Formula & Symmetry & Case & Functional & Remark & Result \\
\hline
La2Al7 & C2/m & (20-1) surface & r2SCAN meta-GGA & perhaps lowered by a distortion & specific surface energy 0.94 J/m^2 \\
TlPrTe2 & R-3m & - & r2SCAN+rVV10 & 4f moments left out & magnetic moment per atom 0.00 μB per atom \\
Sc3InN2 & P63/mmc & (0001) surface & r2SCAN meta-GGA & - & specific surface energy 1.67 J/m^2 \\
tetragonal Fe$_2$B & - & (111) surface plane & r2SCAN meta-GGA & - & specific surface energy 2.84 J/m^2 \\
rock-salt LuN & - & (100) surface plane & r2SCAN meta-GGA & - & specific surface energy 1.32 J/m^2 \\
Rb8Na16Sb8TeSe31 & Cm & - & HSEsol & - & cell volume per atom 31.5 Å³ per atom \\
W2CuAl5 & P-4m2 & - & r2SCAN meta-GGA & - & magnetic moment per atom 0.00 μB per atom \\
LiH$_2$SeI & P2$_1$, #4 & - & HSE06 hybrid DFT & - & calculated smallest direct gap 4.81 eV \\